Calculated properties

According to DFT (PBEsol), Ag₂SrS₂ [I4/mmm] has a VRH shear modulus G of 19.19 GPa, a Young's modulus (Voigt–Reuss–Hill average) of 52.69 GPa, an elastic stiffness c11 of 116.1 GPa, an elastic stiffness c12 of 49.12 GPa and an elastic stiffness c13 of 44.30 GPa.

At the PET-MAD-S 1.6 (machine-learned potential) level, Sn₄CuPd₂ [R3̄m] shows a VRH shear modulus G of 23.90 GPa, a Young's modulus (Voigt–Reuss–Hill average) of 65.53 GPa, an elastic stiffness c11 of 106.0 GPa, an elastic stiffness c12 of 69.49 GPa, an elastic stiffness c13 of 70.70 GPa and an elastic stiffness c33 of 131.5 GPa.

According to PET-OMat-S (machine-learned potential), ZnZrMg [P4/nmm] (on the lattice of MgZrAg) has a VRH shear modulus G of 25.75 GPa, a Young's modulus (Voigt–Reuss–Hill average) of 65.77 GPa, an elastic stiffness c11 of 78.26 GPa, an elastic stiffness c12 of 23.16 GPa, an elastic stiffness c13 of 44.83 GPa and an elastic stiffness c33 of 61.23 GPa.

According to PET-OMat-S (machine-learned potential), CsTaCl6 [F-43m] has a VRH shear modulus G of 1.21 GPa, a Young's modulus (Voigt–Reuss–Hill average) of 3.34 GPa, an elastic stiffness c11 of 5.34 GPa, an elastic stiffness c12 of 3.93 GPa, an elastic stiffness c44 of 1.74 GPa and a Poisson's ratio ν_H in the Hill approximation of 0.373.

At the PET-OMAD-S (machine-learned potential) level, ZrHg2Sb [I-4m2] shows a VRH shear modulus G of 30.60 GPa, a Young's modulus (Voigt–Reuss–Hill average) of 82.50 GPa, an elastic stiffness c11 of 114.7 GPa, an elastic stiffness c12 of 87.82 GPa, an elastic stiffness c13 of 69.80 GPa and an elastic stiffness c33 of 130.2 GPa.

According to rigid-ion Morse (force field), SrAl₂O₄ (strontium aluminate) [P2₁/m] has a VRH shear modulus G of 61.12 GPa, a Young's modulus (Voigt–Reuss–Hill average) of 161.8 GPa, a Poisson's ratio ν_H in the Hill approximation of 0.323, a polycrystalline longitudinal sound velocity of 7.293 km s⁻¹, a v_t (polycrystal) of 3.726 km s⁻¹ and a Debye temperature derived from elastic moduli of 557.5 K.

At the PET-MAD-S 1.6 (machine-learned potential) level, CuGeSiP₃ [Cm] (Cm order with 57% unlike pairs) shows a VRH shear modulus G of 42.10 GPa, a Young's modulus (Voigt–Reuss–Hill average) of 108.1 GPa, a maximum zone-centre phonon frequency ω_max of the modelled cell of 488.8 cm-1, an E_rel (reference: Cm ordering, 71% unlike pairs) of 42.56 meV per atom, a Poisson's ratio ν_H in the Hill approximation of 0.283 and a polycrystalline longitudinal sound velocity of 6.022 km s⁻¹.

According to DFT (PBEsol), YMgNO [Pca2₁] (on the lattice of MgLaNO) has a VRH shear modulus G of 30.17 GPa, a Young's modulus (Voigt–Reuss–Hill average) of 73.73 GPa, a Poisson's ratio ν_H in the Hill approximation of 0.222, a polycrystalline longitudinal sound velocity of 4.684 km s⁻¹ and a v_t (polycrystal) of 2.801 km s⁻¹.

At the SevenNet-0+D3(BJ) (machine-learned potential) level, C₅H₁₃Cl₃N₂Cd [P2₁] shows a VRH shear modulus G of 3.95 GPa, a Young's modulus (Voigt–Reuss–Hill average) of 10.90 GPa and a Poisson's ratio ν_H in the Hill approximation of 0.381.

According to MACE-MPA-0 (machine-learned potential), SnPb₃MgTe₅ [R3m] has a VRH shear modulus G of 20.42 GPa, a Young's modulus (Voigt–Reuss–Hill average) of 52.20 GPa, an elastic stiffness c11 of 62.47 GPa, an elastic stiffness c12 of 23.59 GPa, an elastic stiffness c13 of 29.99 GPa and an elastic stiffness c33 of 61.43 GPa.

According to PET-OMat-S (machine-learned potential), Ag₁₂PtNi [P1̄] has a VRH shear modulus G of 26.89 GPa, a Young's modulus (Voigt–Reuss–Hill average) of 74.05 GPa, a Poisson's ratio ν_H in the Hill approximation of 0.377, a polycrystalline longitudinal sound velocity of 3.558 km s⁻¹, a v_t (polycrystal) of 1.581 km s⁻¹ and a Debye temperature derived from elastic moduli of 206.3 K.

According to SevenNet-l3i5 (machine-learned potential), Nb2Ti4Ta3 [P-3m1] has a VRH shear modulus G of 13.30 GPa, a Young's modulus (Voigt–Reuss–Hill average) of 38.70 GPa, an elastic stiffness c11 of 155.2 GPa, an elastic stiffness c12 of 129.1 GPa, an elastic stiffness c13 of 143.3 GPa and an elastic stiffness c33 of 165.1 GPa.

At the PET-OMAD-S (machine-learned potential) level, MgCdCu3Sn [P63mc] (on the lattice of MgCdCu3Ga) shows a VRH shear modulus G of 41.42 GPa, a Young's modulus (Voigt–Reuss–Hill average) of 113.9 GPa, an elastic stiffness c11 of 205.6 GPa, an elastic stiffness c12 of 110.6 GPa, an elastic stiffness c13 of 121.6 GPa and an elastic stiffness c33 of 261.4 GPa.

At the r2SCAN meta-GGA level, RbAlAsH [P63mc] shows a VRH shear modulus G of 24.72 GPa, a Young's modulus (Voigt–Reuss–Hill average) of 60.82 GPa, an elastic stiffness c11 of 82.15 GPa, an elastic stiffness c12 of 30.18 GPa and an elastic stiffness c13 of 17.01 GPa.

At the PET-OMat-S (machine-learned potential) level, In4NP2Sb [P3m1] shows a VRH shear modulus G of 21.10 GPa, a Young's modulus (Voigt–Reuss–Hill average) of 56.00 GPa, an elastic stiffness c11 of 77.02 GPa, an elastic stiffness c12 of 39.29 GPa, an elastic stiffness c13 of 37.08 GPa and an elastic stiffness c33 of 108.9 GPa.

At the PET-OMAD-S (machine-learned potential) level, GaAlIn₈P₆As₄ [C2] shows a VRH shear modulus G of 30.04 GPa, a Young's modulus (Voigt–Reuss–Hill average) of 77.54 GPa, a Poisson's ratio ν_H in the Hill approximation of 0.291, a Vickers hardness predicted by an empirical model of 4.536 GPa, a polycrystalline longitudinal sound velocity of 4.554 km s⁻¹ and a v_t (polycrystal) of 2.474 km s⁻¹.